DFT results

When Nb3Mo3PtAl [R3] (+2% uniaxial deformation along [0001]) is calculated with DFT-r2SCAN, the density of states within about 0.2 eV of the Fermi level is 1.232 states/eV per atom.